rev-vdW-DF2 predicts that Rh(acac)(CO)2_ad → Rh(CH3C(O)CHC(CH2)O)(CO)2_ad + H_ad on rhodium (211) bearing 7.9 preadsorbed O per nm² (1.78 nm² cell, acac: acetylacetonate) (remark: this method missed its lab check on clean surfaces' barriers; the layer rearranges into a higher form than its reference, and a lower one may exist) has an ETS − E(gas-phase reactant) of -0.59 eV.

rev-vdW-DF2 gives the reaction SiHCl3* → SiCl3* + H* on Si-terminated tetragonal WSi2(112) precovered with 8.0 Cl per nm² (1.24 nm² cell) (remark: this method missed its lab check on clean surfaces' barriers; the surface itself rearranges; counts from the reactant's rearranged layer; the top may be too high, as its layer is in a higher form than the reactant's; may include a further rebuilding of the surface) an ETS − E(gas-phase reactant) of 2.55 eV.

r2SCAN+rVV10//rev-vdW-DF2 predicts that H2O2* decomposition to 2 OH* on the (111) surface of iridium already carrying 1.9 cyclopentadienyl (Cp) groups per square nanometer (simulation cell of 1.61 nm² in the surface plane) (remark: the same calculation in rev-vdW-DF2 missed its lab check on clean surfaces' barriers; the layer has a lower arrangement that the search missed; any barrier to entering the layer is left out) has an ETS − E(gas-phase reactant) of -0.76 eV.

rev-vdW-DF2 gives the reaction Ru(C6H6)(chd)* → Ru(cyclo[CCHCHCHCHCH])(chd)* + H* on Ru(10-15) precovered with 5.9 O per nm² (1.69 nm² cell, chd: 1,3-cyclohexadiene) (remark: this method missed its lab check on clean surfaces' barriers; the layer rearranges into a higher form than its reference, and a lower one may exist; the search may have missed a lower arrangement of the layer) an ETS − E(gas-phase reactant) of -2.72 eV and a change in apparent activation energy relative to the clean surface, both measured from the gas phase of 1.12 eV.

RPBE//rev-vdW-DF2 predicts that the reaction Ti(CH3CH(CH3)O)4* → Ti(CH3CH(CH3)O)3(CH3C(CH3)O)* + H* on Si-terminated C54-TiSi2(111) precovered with 13.2 H per nm² (1.82 nm² cell) (remark: the layer has a lower arrangement that the search missed; the surface itself rearranges; the layer rearranges into a higher form than its reference, and a lower one may exist; the search may have missed a lower arrangement of the layer; may include a further rebuilding of the surface) has an ETS − E(gas-phase reactant) of 2.62 eV and a change in apparent activation energy relative to the clean surface, both measured from the gas phase of 0.67 eV.

r2SCAN+rVV10//rev-vdW-DF2 predicts that the reaction Ni(CH2CHCH2)(Cp)* → Ni(cyclo[CCHCHCHCH])(CH2CHCH2)* + H* on Ni/Si-terminated NiSi(111) precovered with 2.6 N(CH3)2 per nm² (1.16 nm² cell) (remark: the same calculation in rev-vdW-DF2 missed its lab check on clean surfaces' barriers; the barrier may be too high, as the path starts above the reactants' lowest state; the layer rearranges into a higher form than its reference, and a lower one may exist; any barrier to entering the layer is left out) has an ETS − E(gas-phase reactant) of -0.40 eV.

optB88-vdW//rev-vdW-DF2 gives the elementary step HCOOH* → CHOH* + O* on C6H6-covered Mo(110) with 1.7 preadsorbed C6H6 per nm² (simulation cell of 1.75 nm² in the surface plane) (remark: the same calculation in rev-vdW-DF2 missed its lab check on clean surfaces' barriers; the barrier may be too high, as the path starts above the reactants' lowest state; any barrier to entering the layer is left out) an ETS − E(gas-phase reactant) of -1.26 eV.

RPBE//rev-vdW-DF2 predicts that the reaction Mo((CH3)3CN)2(N(CH3)2)2* → Mo((CH3)3CN)2(N(CH3)2)* + N(CH3)2* on Si-terminated tetragonal MoSi2(112) precovered with 1.8 (CH3)3CN per nm² (simulation cell of 1.65 nm² in the surface plane) (remark: the barrier may be far too high, as the path may not begin at the reactant's lowest pose; the surface itself rearranges; the layer rearranges into a higher form than its reference, and a lower one may exist) has an ETS − E(gas-phase reactant) of 3.67 eV.

RPBE//rev-vdW-DF2 gives cyclo[CH2CH2CH2CH2CH2]* dissociation to cyclo[CH2CH2CH2CH2CH]* + H* over the Sc/Si-terminated (010) surface of ScSi (indexed with c < a < b) an ETS − E(gas-phase reactant) of 1.43 eV.

optB88-vdW//rev-vdW-DF2 predicts that the reaction ScCp3* → ScCp2* + (Cp)* on Al/Sc-terminated Al3Sc(111) precovered with 6.9 H per nm² (simulation cell of 2.03 nm² in the surface plane) (remark: the same calculation in rev-vdW-DF2 missed its lab check on clean surfaces' barriers; the surface itself rearranges; the search may have missed a lower arrangement of the layer; any barrier to entering the layer is left out; only an estimate, as no saddle converged) has an ETS − E(gas-phase reactant) of -0.92 eV.

rev-vdW-DF2 gives SiH2I2(a) → SiHI2(a) + H(a) on Si-terminated TaSi2(10-12) predosed to a coverage of 9.2 Cl atoms/nm² (simulation cell of 1.53 nm² in the surface plane) (remark: this method missed its lab check on clean surfaces' barriers; the layer has a lower arrangement that the search missed; the surface itself rearranges; counts from the reactant's rearranged layer; the top may be too high, as its layer is in a higher form than the reactant's; may include a further rebuilding of the surface; the layer is metastable) an ETS − E(gas-phase reactant) of 1.61 eV.

optB88-vdW//rev-vdW-DF2 gives the reaction SiCl4* → SiCl3* + Cl* on Si-terminated MnP-type RhSi(011) (axes b < a < c) precovered with 3.8 CH2CHCH2 per nm² (simulation cell of 1.58 nm² in the surface plane) (remark: the same calculation in rev-vdW-DF2 missed its lab check on clean surfaces' barriers; counts from the reactant's rearranged layer; the top may be too high, as its layer is in a higher form than the reactant's; the barrier may be too low, as DFT didn't follow the whole path) an ETS − E(gas-phase reactant) of 1.44 eV.

rev-vdW-DF2 gives the reaction Ni(dmap)2* → Ni(CH3N(CH3)CH2C(CH3)O)(dmap)* + H* on Al-terminated NiAl(100) (dmap: 1-dimethylamino-2-propoxide) (remark: this method missed its lab check; the barrier may be too low, as DFT didn't follow the whole path) an ETS − E(gas-phase reactant) of -4.59 eV.

r2SCAN+rVV10//rev-vdW-DF2 gives the reaction Al(CH3)2Cl* → Al(CH3)2* + Cl* on Al-terminated γ-TiAl(110) precovered with 6.6 I per nm² (simulation cell of 1.37 nm² in the surface plane) (remark: the same calculation in rev-vdW-DF2 missed its lab check on clean surfaces' barriers; the surface itself rearranges; the layer rearranges into a higher form than its reference, and a lower one may exist; may include a further rebuilding of the surface; any barrier to entering the layer is left out; the slab's lower magnetic state isn't used) an ETS − E(gas-phase reactant) of -0.12 eV.

rev-vdW-DF2 predicts that MoF5(a) → MoF4(a) + F(a) on Si-terminated Mo3Si(110) predosed to a coverage of 7.4 Cl atoms/nm² (simulation cell of 1.35 nm² in the surface plane) (remark: this method missed its lab check on clean surfaces' barriers; the saddle has no imaginary mode on a rigid slab; the layer rearranges into a higher form than its reference, and a lower one may exist; any barrier to entering the layer is left out) has an ETS − E(gas-phase reactant) of -0.63 eV.

RPBE//rev-vdW-DF2 predicts that the reaction SiHCl3* → SiHCl2* + Cl* on Si-terminated NiSi2(111) precovered with 5.2 CH2CHCH2 per nm² (simulation cell of 1.15 nm² in the surface plane) (remark: the layer has a lower arrangement that the search missed; the surface itself rearranges; the search may have missed a lower arrangement of the layer; the barrier may be too low, as DFT didn't follow the whole path) has an ETS − E(gas-phase reactant) of 3.16 eV.